First-principles data

* a free-standing (001) film of 6 cation layers cut from monoclinic (P21/c) HfO2, with 4 H2O taken up on each face per 26 Å² cell: LDA on r2SCAN+rVV10 geometries (remark: not checked against measurements) energy with respect to the bulk monoclinic (P21/c) phase and isolated H2O at 0 K -484.8 meV per cation
* freestanding (001)-oriented tetragonal Hf0.5Zr0.5O2 (P42/nmc) thin film with a thickness of 6 cation layers, indices based on a 3.6 × 3.6 × 5.2 Å unit cell, layered Hf/Zr ordering, 2 adsorbed H2O per face, 26 Å² surface cell: HSE06 on r2SCAN+rVV10 geometries (remark: not checked against measurements; it may have no barrier to the lower form; only metastable) energy with respect to the bulk monoclinic (P21/c) phase and isolated H2O at 0 K 107.3 meV per cation
* Pca2_1 ZrO2 (110) slab in vacuum (8 cation layers), polar c axis, coverage of 1 H2O per 37 Å² on each face: LDA on r2SCAN+rVV10 geometries (remark: not checked against measurements) energy with respect to the bulk monoclinic (P21/c) phase and isolated H2O at 0 K 262.2 meV per cation, ΔE_bulk of the parent phase relative to the m-phase (P21/c) 40.1 meV per cation